When SiO2 (P6222) (+1% biaxial strain in the (10-10) plane) is calculated with HSE06@PBE, the calculated band-gap energy is 7.47 eV. Measurements on unstrained SiO2 (amorphous, fused silica) find a band gap of 9.0 eV (298 K).

When trigonal Al2 In1 N4 Sc1 (P3m1, trigonal) ((112̄0) plane strained biaxially by -0.75%) is calculated with PBE, the cell volume per atom is 12.8 Å^3/atom.